CaMgNbN3 in C2 by TPSS => hole eff. mass (directional harmonic avg.) 0.591 m_0
RbNaCuAs in P2_1/m by hybrid DFT (HSE06) => hole eff. mass (directional harmonic avg.) 1.225 m_0
BiSbSe3 in Pmn2_1, 2D form, 1 monolayer by r²SCAN+D3(BJ) (remark: doubtful) => hole eff. mass (directional harmonic avg.) 0.589 m_0
SrSiF in C2/m by DFT (LDA) (remark: doubtful) => hole eff. mass (directional harmonic avg.) 1.070 m_0